Computed values

Task: estimate the HSE result for monoclinic Al3 Au3 S1 Se5 (space group Cm, monoclinic).
Answer: volume 22.4 Å³/atom

Task: estimate the GGA-PBEsol result for Hf2TiZrO8 (space group I-4).
Answer: volume 10.7 Å³/atom